Simulation summary

Crystal	Space group	Theory	Remark	E_form [eV/atom]
MgYAu2	Fm-3m	TM	-	-0.68
ThOsH₆	R3̄m	r2SCAN meta-GGA	-	-0.47
ZrRhAu2	P4/mmm	SCAN	-	-0.61
Hf6O	P-31m	HSE06 hybrid DFT	-	-0.82
ZrCuIn	F4̄3m	r2SCAN meta-GGA	-	-0.33
Na₅NCl₂	R3̄m	LAK	doubtful: it includes the strain energy of another functional's geometry	-0.98
Ti₆Ni₄InGa	I4/mmm	PET-OMat-S (machine-learned potential)	-	-0.33
Mg₂NaInSe₄	Cm	GGA-PBEsol	-	-0.95
CaWS4	I41/a	SevenNet-0+D3(BJ) (machine-learned potential)	-	-1.06
Mg₂La₃Ag	P4/mmm	MS0	-	-0.19
VP₄	C2/m	DFT-LDA	-	-0.43
BaSrPF	P4/nmm	r2SCAN+D4	-	-2.23
Cd2Mg2STe3	P3m1	HSE06 hybrid DFT	-	-0.88
La₄PSbBi₂	P2/m	optB88-vdW	doubtful: it includes the strain energy of another functional's geometry	-1.27
RbNa2Sc3Se6	Cm	DFT-LDA	-	-1.58
MgZnSe₂	R3m	GGA-PBEsol	-	-0.92